According to r²SCAN+rVV10, the band of the bend of OH bonded to Si (mixed with the Si-O stretch of OH bonded to Si; the 2nd highest in wavenumber of 3 such; one mode per cell) at the reacting site after the step O-H* + SiPh(OMe)3 → O-SiPh(OMe)2* + MeOH on OH-terminated α-cristobalite SiO₂(101) with 4.9 single Si-OH groups per nm² (cell covering 1.6 square nanometres) (remark: such values missed their lab check in r2SCAN+rVV10; the product may have lower forms) has a harmonic wavenumber of 925 cm-1.